Simulation summary

formula, symmetry, method, bulk modulus [GPa]
cubic SrAlO3, Pm-3m, r²SCAN, 169
tetragonal SrCaZn2Cl8, I-4, SevenNet-0 (machine-learned potential), 33
triclinic Pt4Cu5Al, P-1, PBEsol, 211
HfZr2Rh3, Immm, PET-OMAD-S (machine-learned potential), 169